InGaZnO4 (amorphous, quench rate = 270 K/ps), Ga atom (bonded to 4 O; 3.58 Å from the defect) at an O vacancy (charge 0; the missing O was bonded to 1 In, 1 Ga and 1 Zn; nearest metals Ga at 1.6 Å, In at 2.4 Å, Zn at 2.5 Å, Zn at 2.8 Å and In at 3.0 Å) by HSE06 on r2SCAN geometries (remark: such values missed their lab check; a learned potential made the glass; it may ionize in a larger cell) => quadrupole interaction constant C_Q of the ⁷¹Ga nucleus 23.2 MHz